Computed values

Task: estimate the optB88-vdW//rev-vdW-DF2 result for the reaction NH* + O* → OH* + N* on Si-terminated Mo5Si3(110) (remark: the same calculation in rev-vdW-DF2 missed its lab check).
Answer: activation barrier from the separately adsorbed reactants 1.99 eV

Task: estimate the RPBE//rev-vdW-DF2 result for the reaction Ir(C2H4)2(acac)* + O* → Ir(C2H4)2* + CH3C(O)2CHC(CH3)O* on Ir(211) (acac: acetylacetonate) (remark: only an estimate, as no saddle converged).
Answer: activation barrier from the separately adsorbed reactants 2.40 eV

Q: What does r2SCAN+rVV10//rev-vdW-DF2 give for the reaction CHCHO* + O* → CHCO* + OH* on Mo(111) (remark: the same calculation in rev-vdW-DF2 missed its lab check)?
A: The activation barrier from the separately adsorbed reactants is 1.42 eV.

Q: What does r2SCAN+rVV10//rev-vdW-DF2 give for the surface reaction RhCl(PF3)2(ads) + B(ads) → Rh(PF3)2(ads) + BCl(ads) on Rh(111) (remark: the same calculation in rev-vdW-DF2 missed its lab check; the slab's lower magnetic state isn't used)?
A: The activation barrier from the separately adsorbed reactants is 0.63 eV.

Task: estimate the rev-vdW-DF2 result for the reaction CH2C(O)CHC(CH2)O* + O* → CH2C(O)CHC(CH)O* + OH* on Ru(0001) (remark: this method missed its lab check).
Answer: activation barrier from the separately adsorbed reactants 1.98 eV

Q: What does r2SCAN+rVV10//rev-vdW-DF2 give for the reaction Al(CH3CH(CH2)CH3)3* + Co(tmeda)Cl2* → Al(CH3CH(CH2)CH3)3Cl* + Co(tmeda)Cl* on Al/Co-terminated CoAl(110) (tmeda: tetramethylethylenediamine) (remark: the same calculation in rev-vdW-DF2 missed its lab check; the energy of spin polarization is rev-vdW-DF2's; may be too high, as its change with spin is borrowed; only an estimate, as no saddle converged; the slab's lower magnetic state isn't used; the top lies below the separated reactants or products)?
A: The activation barrier from the separately adsorbed reactants is -0.18 eV.

Q: What does rev-vdW-DF2 give for the reaction WF6* + Si* → WF5* + SiF* on Si-terminated tetragonal WSi2(112) (remark: this method missed its lab check; DFT didn't follow the whole path)?
A: The activation barrier from the separately adsorbed reactants is 1.01 eV.

Task: estimate the RPBE//rev-vdW-DF2 result for the reaction Al(C2H5)3* + TiBr4* → Al(C2H5)3Br* + TiBr3* on Al-terminated γ-TiAl(110) (remark: the saddle is only one stage's, and another may be higher; DFT didn't follow the whole path).
Answer: activation barrier from the separately adsorbed reactants 0.38 eV

Task: estimate the optB88-vdW//rev-vdW-DF2 result for the reaction Ti(N(CH3)2)2Cl* + Al(CH3)2Cl2* → Ti(N(CH3)2)2(CH3)Cl* + Al(CH3)Cl2* on Al-terminated Al3Ti(110) (remark: the same calculation in rev-vdW-DF2 missed its lab check; only an estimate, as no saddle converged).
Answer: activation barrier from the separately adsorbed reactants 1.39 eV

Q: What does RPBE//rev-vdW-DF2 give for the reaction N2H4* + O* → NH2NH* + OH* on Mo/N-terminated β-Mo2N(001) (remark: a lower minimum lies just before the saddle; the top lies below the separated reactants or products)?
A: The activation barrier from the separately adsorbed reactants is -0.09 eV.

Task: estimate the rev-vdW-DF2 result for the elementary step *ScI3 + *Al → *ScI2 + *AlI on the Al–Sc-terminated (111) surface of Al3Sc (remark: this method missed its lab check).
Answer: activation barrier from the separately adsorbed reactants 0.92 eV

Q: What does optB88-vdW//rev-vdW-DF2 give for the surface reaction CH3CH(CH3)N(ads) + O(ads) → CH3C(CH3)N(ads) + OH(ads) on Cu(111) (remark: the same calculation in rev-vdW-DF2 missed its lab check)?
A: The activation barrier from the separately adsorbed reactants is 0.92 eV.